wurtzite ZnO, Sn_Zn-V_Zn complex, charge +1, spin 1/2, about C1 symmetry, nucleus: Zn with 4 O at 1.93 to 2.01 Å, 2.01 Å from the atom with the most spin by HSE06 -> ⁶⁷Zn quadrupolar coupling constant CQ 17.3 MHz, electric field gradient asymmetry parameter 0.19, ∫(ρ↑ − ρ↓) dV over the atom's Voronoi cell 0.007 electrons, s-orbital spin population in the atom's PAW sphere -0.004 electrons, l = 1 component of the spin population in the atom's PAW sphere -0.006 electrons, d-projected spin magnetization within the atom's PAW sphere 0.018 electrons
Ru [P63/mmc], C_i–C_i defect pair, 96-atom host supercell, solutes separated by 2.45 Å, 3 host atoms adjacent to both, 6 ruthenium atoms around each carbon by PBEsol on rescaled r2SCAN geometries (remark: not checked against measurements; may not be converged with the cell's size) -> binding energy Eb (positive values indicate an attractive interaction) -0.475 eV
a-InGaZnO (In:Ga:Zn = 1:3:6), Zn atom (neighbours O at 1.97, 1.97, 1.99 and 2.08 Å; nearest metal Zn at 3.09 Å; 4.59 Å from the defect) at an O vacancy (charge +1; the missing O was bonded to 2 Ga and 2 Zn; nearest metals Ga at 1.9 Å, Zn at 2.4 Å, Zn at 2.4 Å, Ga at 2.7 Å and Ga at 3.5 Å) by r2SCAN (remark: not checked against measurements; a learned potential made the glass; the isotropic part lacks core polarization; this form is never the stable one in HSE06) -> ⁶⁷Zn Fermi contact coupling constant 7.8 MHz, smallest-magnitude principal component of the zinc-67 hyperfine interaction 7.1 MHz, intermediate-magnitude principal value of the ⁶⁷Zn hyperfine tensor 7.6 MHz, principal ⁶⁷Zn hyperfine coupling constant of largest magnitude 8.8 MHz
MgCp2 adsorbed on bare TiN(100), coverage 0.86 per nm², intact by vdW-DF2 (remark: the same calculation in r2SCAN+rVV10 missed its lab check) -> binding energy to the surface (negative if bound) -0.56 eV
amorphous InGaZnO4 (cooled at 270 K/ps), O atom (bonded to 1 In, 1 Ga and 2 Zn; 3.96 Å from the defect) at interstitial H (charge +1; as a hydroxyl; nearest metals Ga at 2.3 Å, In at 2.5 Å, Ga at 2.5 Å, Zn at 2.6 Å and Ga at 2.7 Å) by LAK on r2SCAN geometries (remark: such values missed their lab check; a learned potential made the glass) -> ¹⁷O C_Q 1.34 MHz
gaseous CF3OCF3, name: bis(trifluoromethyl) ether by binary-encounter-Bethe (BEB) theory on Hartree-Fock orbitals with an ωB97M-V threshold -> maximum total EI cross section 9.14 Å²
bare (100) face of TiN vs. amorphous SiO2 with 4.1 OH per nm², initial uptake of (2,4-dimethylpentadienyl)(ethylcyclopentadienyl)ruthenium after the inhibitor aniline (100 Pa; a full layer wherever it stays), precursor pressure of 10 Pa by transition-state theory on r2SCAN+rVV10 (no better than guessing on published processes) (remark: this method missed its lab check on sticking probabilities; first steps on ideal surfaces, not a film's selectivity; one patch of a glass that a learned potential made; the slab has a lower form; this approach missed its lab check on selectivity; uptake on SiO2 is rough; uptake on TiN(100) is rough) -> lg of the uptake rate on TiN(100) relative to that on SiO2, at 250 °C -45.9, lg of the uptake rate on TiN(100) relative to that on SiO2, at 350 °C -39.5
Se_i (within the layer) in free-standing single-layer InSe by r2SCAN+rVV10 (remark: not checked against measurements) -> binding energy of the free neutral atom to the sheet (positive if bound) 2.66 eV
an O vacancy near the interface of amorphous Al2O3 on amorphous InGa3Zn2O8, 4.2 Å into the amorphous Al2O3 from interface 1, at a site bonded to 4 Al by HSE06 (remark: one site in one model; shallow levels aren't counted; a lower structure may be missing) -> Fermi-level-independent charge state in the band gap of amorphous InGa3Zn2O8 2 e
free-standing ZrO2 slab (parent phase: monoclinic P21/c, orientation: (100), cation layers: 6), surface excess of 1 O per 28 Å² on each side, as peroxo species by LDA on r2SCAN+rVV10 geometries (remark: not checked against measurements) -> specific surface energy (mean of both faces, relative to the crystal and free O2 at 0 K) 1.80 J/m2, total energy referenced to the bulk monoclinic (P21/c) crystal and isolated O2 molecules at T = 0 K 518.4 meV per cation, E_ads per O bound as peroxide (vs. bare film + O2, negative if favorable) -0.032 eV, abs. face-to-face vacuum-level offset 0.00 eV
gas-phase reaction B(iPr)3 → BH(iPr)2 + propene by CCSD(T)//PBE0-D3(BJ) (remark: not checked against measurements) -> enthalpy change of the reaction at 298 K 118.7 kJ/mol
Ga-Zn-O in the amorphous phase (Ga:Zn at. ratio 5:1), Zn atom (bonded to 5 O at 2.03 to 2.16 Å), pristine structure from quench run 1 by r2SCAN (remark: such values missed their lab check; a learned potential made the glass) -> ⁶⁷Zn quadrupole coupling constant (C_Q) 9.4 MHz, quadrupolar asymmetry parameter ηQ 0.74
bare α-quartz SiO2(0001), closed by siloxane bridges, reaction BCl3 → BCl2* + Cl* (dissociative adsorption), 1.44 nm² cell by HSE06-D3(BJ)//r2SCAN+rVV10 (remark: one edge is a state of the slab's back) -> theoretical thin-slab band gap including surface states before the reaction 7.71 eV, vacuum-referenced highest occupied level of the unreacted slab -9.71 eV, energy of the slab's lowest unoccupied state relative to the vacuum level before reaction -2.00 eV, theoretical thin-slab Eg at the TS including surface states 6.50 eV
free-standing (111) slab of polar orthorhombic (Pca21) Hf0.5Zr0.5O2 with 5 cation layers, [001] polar axis, Hf and Zr on alternating atomic planes, adsorption of 4 H2O per face plus transfer of 1 H⁺ from the positive to the negative face in each 45 Å² cell by LDA on r2SCAN+rVV10 geometries (remark: not checked against measurements; some molecules are loosely bound and turn easily; sensitive to the arrangement of H) -> ΔE_vac (P+ surface minus P− surface) 0.63 eV
pristine (001) facet of C54-type TiSi2, N atom (bonded to O and N, and to Si and Ti of the surface) of intact adsorbed N2O, surface coverage 0.64 nm⁻² by RPBE ΔSCF on r2SCAN+rVV10 geometries (remark: not checked against measurements; the thin slab distorts; the surface is metastable, as it has a lower form; at best metastable, as a reacted form is lower) -> core-level N 1s binding-energy shift (relative to N bonded to N and O in gaseous N2O, after adding the adsorbate-free surface's work function) -8.57 eV
free-standing (110) film of 11 cation layers cut from zinc blende (F-43m) GaN, hkl relative to a 4.5 Å × 4.5 Å × 4.5 Å cell, unpassivated by r2SCAN+rVV10 (remark: not checked against measurements) -> surface stress along the 3.18 Å cell edge (tensile positive) -1.04 N/m, diagonal component of the surface stress tensor perpendicular to the 3.18 Å lattice vector (tension taken as positive) -0.15 N/m, unsigned shear surface stress along the cell's 3.18 Å side 0.01 N/m
P solute at the fcc Ir Σ5 (001) twist grain boundary, one solute per 0.74 nm² of boundary area by PBEsol (remark: only its sign in r2SCAN was checked against measurements) -> Δ(2γ_int) per solute atom in the Rice-Wang model, solute in the as-cleaved position (negative = embrittling) -1.81 eV
substitutional molybdenum on an tungsten site in a-WN, avg. over sites by RPBE on r2SCAN geometries (remark: not checked against measurements; a learned potential made the glass) -> substitutional defect formation energy (bulk Mo and bulk W reservoirs) -0.37 eV
TiSi [Pnma], free-standing 0.75 nm thick (001) film, 12 atomic layers, both faces Si/Ti-terminated and cut 1.13 Å above the next Si/Ti layer by PBEsol on rescaled r2SCAN geometries (remark: this method missed its lab check on elements' work functions) -> electron work function 3.95 eV
rock-salt ZrC, r2SCAN-optimized geometry by PBEsol + Boltzmann transport with a constant relaxation time (remark: the same calculation in r2SCAN missed its lab check on Hall coefficients for a constant mean free path; the mean Hall coefficient's sign depends on the scattering that is assumed) -> ordinary RH (295 K, B → 0) -0.203 ×10⁻¹⁰ m³/C
zinc-blende Ge0.5Si0.5, point defect Ca_Si, ordered structure, charge state -2, off-center Ca by PBEsol (remark: from a small supercell, whose images affect the defect strongly) -> Ca–Ge distance for the 3 nearest Ge atoms among the neighbors of Ca and of its initial site 2.81 Å, interatomic distance between Ca and the 4th nearest of the germanium atoms neighboring it or its starting position 2.84 Å, Ca–Si distance for the 3 nearest Si atoms among the neighbors of Ca and of its initial site 3.19 Å
O interstitial in amorphous Ga-Zn-O (Ga:Zn = 1:5), site where the 0 charge state forms a peroxide anion, each O coordinated to two Zn, at 1.90 and 1.97 Å for one O and 2.07 and 2.08 Å for the other by HSE06 (relaxed in HSE06) (remark: a learned potential made the glass; not checked against measurements, and a related check on crystals missed; one site in one model) -> Ec − ε(-1/0) 0.51 eV, Ec − ε(-2/-1) 1.74 eV, ε(-2/0) − Ev 1.39 eV, acceptor ionization energy (-1/0) 2.01 eV, ε(-2/-1) − Ev 0.77 eV
wurtzite-type Al0.75Sc0.25N with boron substituted on 8.33% of the cation sites, (0001) film, εxx = εyy = -1%, single SQS cell (Al32Sc12B4N48) by r2SCAN+rVV10 (remark: not checked against measurements) -> static relative permittivity εr normal to c at constant strain 9.70, static k value along c at fixed strain 11.69
In-Ga-O in the amorphous phase (In:Ga at. ratio 3:1), O atom (bonded to 3 In and 1 Ga; 3.50 Å from the defect) at an O vacancy holding one H (charge +1; as H on metal; the missing O was bonded to 1 In and 2 Ga; nearest metals Ga at 2.1 Å, In at 2.3 Å, Ga at 2.7 Å, Ga at 3.3 Å and In at 3.5 Å) by r2SCAN (remark: such values missed their lab check; a learned potential made the glass) -> ¹⁷O C_Q -2.50 MHz, quadrupolar asymmetry parameter ηQ 0.80
aqueous conversion of [Ru(NH2OH)(H2O)5]³⁺ (octahedral, doublet, ligand bound by 1 amine N, protonated at O on N) to [Ru(NH2OH)(H2O)5]³⁺ (octahedral, doublet, ligand bound by 1 O on N, protonated at amine N), ligand, in any protonation state: hydroxylamine by ωB97M-V/SMD//B3LYP-D4 with 12 explicit outer waters and a learned potential's vibrations (remark: not checked against measurements; unsure by about 10 kJ/mol) -> ΔG⦵ at 25 °C 4.0 kJ/mol
2H-phase WS2 (P63/mmc) with 3.12% Ta-for-W substitution (dopant concentration 5.7×10²⁰ cm⁻³), bulk layered structure, periodically repeated neutral impurities, r2SCAN+rVV10 lattice of the pure host, spin-orbit coupling not included by HSE06 on r2SCAN+rVV10 geometries (remark: not checked against measurements) -> valence-band shift ΔEv relative to the undoped crystal, aligned at the host cores 0.119 eV, fraction of spectral weight preserved at the valence band edge 97 %, percentage contribution of tantalum to the valence band maximum (VBM) 2.8 %, CBM energy of the doped crystal relative to the pristine CBM, after alignment at the host cores 0.031 eV, spectral weight retained by the conduction band edge 98 %, projection of the CBM state onto Ta 0.5 %
an isolated pair of neutral Cr and Pd atoms, lowest electronic state found, spin-unrestricted by scalar-relativistic MP2 (remark: unlike r2SCAN's) -> N↑ − N↓ at 1.4 Å separation 2, N↑ − N↓ at 2.2 Å separation 6
a-Ta2O5 with an OH site density of 4.7 sites/nm², reaction O-H* + Ru(C6H6)(chd) → O-Ru(chd)(C6H6·H)* (Ru(C6H6)(chd) = (benzene)(1,3-cyclohexadiene)ruthenium), 1.27 nm² supercell by rev-vdW-DF2//r2SCAN+rVV10 (remark: r2SCAN+rVV10 missed its lab check on barriers; a lower path may exist; one patch of a glass that a learned potential made; the slab has a lower form) -> transition-state energy relative to the adsorbed state 1.45 eV, saddle-point energy relative to the isolated reactants 0.38 eV
the reaction Mo(OH)Cl2* → Mo(OH)Cl* + Cl* on Mo/N-terminated β-Mo2N(001) by r2SCAN+rVV10//rev-vdW-DF2 (remark: this method puts whole depositions too far uphill) -> reaction energy with each species adsorbed separately -0.15 eV
gaseous CoBr3 by ωB97M-V//PBE0-D3(BJ) -> ground-state multiplicity 5
AlMe2Cl adsorbed on bare α-MoO3(010), coverage 0.77 per nm², reacted: its Al on 2 O, rearranged, and in the adsorbate 1 Al-C bond opened and 1 C-C bond formed by r2SCAN+rVV10 (remark: not checked against measurements; electrons probably enter the slab's conduction band, so it's sensitive to the cell and method; counts from the monomer, though the vapour can be largely dimers; other products may be lower) -> adsorption energy with surface reaction, referenced to the gas-phase molecule (exothermic negative) -2.91 eV
bare Mo(110) slab, reaction imidazole → C3H3N2* + H* (by C-H scission), 1.12 nm² supercell by optB88-vdW//r2SCAN+rVV10 (remark: not checked against measurements) -> ΔEr for forming the adsorbed products from the non-interacting reactants, with the surface annealed -2.82 eV